compound	symmetry	case	functional	substitution energy E_sub [eV]
CdCaC2O6	R-3, No. 148	B_{C} defect, 1 in 8	DFT-PBEsol	-0.64